At the r2SCAN+rVV10 level, initially clean rutile TiO2(110) with 7.8 O atoms per nm² each replaced by 2 Cl atoms (1.15 nm^2 surface supercell) (remark: a rebuilt layer, which a real surface needn't reach; from a provisional projection; sensitive to the slab's thickness) shows a mean Ti–O back-bond ICOHP on the unmodified surface (bonds that stay intact, surface Ti later lifted and bonded to 4 added Cl) of -6.08 eV and an average ICOHP(Ti–O) after modification over the back bonds that remain intact for a lifted surface Ti bound to 4 added Cl of -3.88 eV.